Simulation summary

rVV10 gives C2H6Zn (space group P2_1/c, no. 14) (external pressure of 4 GPa) a hole mass (harmonic mean over directions) of 1.646 m_e.

r²SCAN+D3(BJ) predicts that ordered As2Te1.5S1.5 (space group Cm, no. 8) ((001) in-plane biaxial strain of +1.2%) has a volume of 25.7 Å³/atom.